{"compound": "Cu4BeP2", "space_group": "Ibam", "method": "DFT-r2SCAN", "magnetic moment [μB per atom]": 0.00}
{"compound": "Be2GeO4", "space_group": "I-42d", "method": "PBE0", "magnetic moment [μB per atom]": 0.00}